Task: estimate the r²SCAN result for orthorhombic Ir₂LaB₂ (No. 70).
Answer: density of B p states at the Fermi level 0.070 per eV per atom of any kind